Calculated properties

DFT-HSE06 predicts that ordered OsRuGe₀.₅Sn₁.₅ (space group P1) (remark: doubtful: it includes the strain energy of another functional's geometry) has an E_mix (ref. Ru₄GeSn₃ and Os₄GeSn₃, both R3) of -9.686 meV per atom.